{"compound": "La₁₁YAu₁₂Bi₁₆", "space_group": "P4̄, #81", "method": "HSEsol", "mass density [g/cm3]": 11.36, "E_hull (compound itself excluded from the hull) [meV/atom]": 2}
{"compound": "BaIn", "space_group": "R-3m", "method": "r2SCAN+rVV10", "mass density [g/cm3]": 4.64, "E_hull (compound itself excluded from the hull) [meV/atom]": 130, "cohesive energy (E_coh) [eV atom⁻¹]": 2.90, "N(EF) [per eV per atom]": 0.74}
{"compound": "SrCaCuGe3", "space_group": "Fmmm", "method": "r2SCAN+rVV10", "mass density [g/cm3]": 5.06, "E_hull (compound itself excluded from the hull) [meV/atom]": 1, "cohesive energy (E_coh) [eV atom⁻¹]": 4.03, "N(EF) [per eV per atom]": 0.15}
{"compound": "Tm2Mn2Co15", "space_group": "R-3m", "method": "r²SCAN", "mass density [g/cm3]": 9.19, "E_hull (compound itself excluded from the hull) [meV/atom]": 7, "N(EF) [per eV per atom]": 0.59}
{"compound": "LaPtAl4", "space_group": "Cmcm", "method": "r²SCAN", "mass density [g/cm3]": 6.25, "E_hull (compound itself excluded from the hull) [meV/atom]": 33, "cohesive energy (E_coh) [eV atom⁻¹]": 4.79, "N(EF) [per eV per atom]": 0.33}
{"compound": "Ba₄SnRu₃O₁₂", "space_group": "R3̄m, #166", "method": "r²SCAN", "mass density [g/cm3]": 6.91, "E_hull (compound itself excluded from the hull) [meV/atom]": 15, "cohesive energy (E_coh) [eV atom⁻¹]": 5.35}
{"compound": "Co₂₃Rh₂₄AgAs₂₄", "space_group": "Pm, #6", "method": "r²SCAN", "mass density [g/cm3]": 10.12, "E_hull (compound itself excluded from the hull) [meV/atom]": 136, "cohesive energy (E_coh) [eV atom⁻¹]": 4.55, "N(EF) [per eV per atom]": 0.52}
{"compound": "Ruddlesden-Popper Sr3Mo2O7", "space_group": "I4/mmm", "method": "PBEsol", "mass density [g/cm3]": 5.94, "E_hull (compound itself excluded from the hull) [meV/atom]": 3, "N(EF) [per eV per atom]": 0.39}
{"compound": "CsTlO", "space_group": "C2/m, #12", "method": "r²SCAN", "mass density [g/cm3]": 6.83, "E_hull (compound itself excluded from the hull) [meV/atom]": -92, "cohesive energy (E_coh) [eV atom⁻¹]": 2.94}
{"compound": "AuBe4Cd3Sn8P16", "space_group": "I-4", "method": "r²SCAN", "mass density [g/cm3]": 4.69, "E_hull (compound itself excluded from the hull) [meV/atom]": 52, "cohesive energy (E_coh) [eV atom⁻¹]": 3.37, "N(EF) [per eV per atom]": 0.13}
{"compound": "Cu16Ga15MoSe24S8", "space_group": "P1", "method": "r²SCAN", "mass density [g/cm3]": 5.33, "E_hull (compound itself excluded from the hull) [meV/atom]": 40, "cohesive energy (E_coh) [eV atom⁻¹]": 3.61}
{"compound": "In2SnO5", "space_group": "Pnma", "method": "r²SCAN", "mass density [g/cm3]": 7.07, "E_hull (compound itself excluded from the hull) [meV/atom]": 77, "cohesive energy (E_coh) [eV atom⁻¹]": 4.56}